w-BN [P63mc] (+1.5% biaxial strain in the (0001) plane, other dimensions held) was studied in PET-OMAD-S (machine-learned potential), where its min. optical phonon freq. at Γ (imag. as negative) equals 435.6 cm^-1. Within SevenNet-0+D3(BJ) (machine-learned potential), PbAl2TiO6 [P4/mmm, #123] is found to have a min. optical phonon freq. at Γ (imag. as negative) of -361.1 cm^-1. Within DFT-LDA, TaIr3 [Pm-3m, #221] (in the HfIr3 lattice) is found to have a min. optical phonon freq. at Γ (imag. as negative) of 120.1 cm^-1. Ga2TeSe [P-3m1] (-3.6% uniaxial strain along [0001], other dimensions held) was studied in PBE+D3(BJ), where its min. optical phonon freq. at Γ (imag. as negative) equals 26.13 cm^-1. Cu2GeHfO4 [P-3m1, #164] was studied in MACE-MPA-0 (machine-learned potential), where its min. optical phonon freq. at Γ (imag. as negative) equals -44.28 cm^-1. Within MACE-MPA-0 (machine-learned potential), Bi4NO4I [C2/m, #12] is found to have a min. optical phonon freq. at Γ (imag. as negative) of -159.8 cm^-1. Within MACE-MPA-0 (machine-learned potential), InAlGa2S6 [Cm, #8] is found to have a min. optical phonon freq. at Γ (imag. as negative) of 27.98 cm^-1. GeSi3 [P2/m] (-2.4% biaxial strain in the (100) plane, other dimensions held) was studied in GGA-PBEsol, where its min. optical phonon freq. at Γ (imag. as negative) equals 70.20 cm^-1. Within GGA-PBE, SnHfO4 [P-42_1m, #113] is found to have a min. optical phonon freq. at Γ (imag. as negative) of 99.13 cm^-1, a ⟨ε∞⟩ of 4.594, a n∞ (orientational average) of 2.143 and a Δn (ne − no) of 0.127. HfSnSO [P3m1, #156] was studied in SevenNet-0 (machine-learned potential) (remark: doubtful: it relaxed to a cell whose proportions differ from the given one's by over 8%), where its min. optical phonon freq. at Γ (imag. as negative) equals -36.83 cm^-1. Within MACE-MPA-0 (machine-learned potential), ScPtAgGa [F-43m] is found to have a min. optical phonon freq. at Γ (imag. as negative) of 97.34 cm^-1. Na2Zn3GeAs4 [C222, #21] was studied in PET-OMat-S (machine-learned potential), where its min. optical phonon freq. at Γ (imag. as negative) equals 36.73 cm^-1.